r2SCAN+rVV10 run on TbNd2Tl3Te6 [No. 12] finished: occupied Te 5s band centre relative to the VBM = -11.12 eV, occupation n_5p per Te atom = 4.5, occupied Te 5p band centre relative to the VBM = -2.60 eV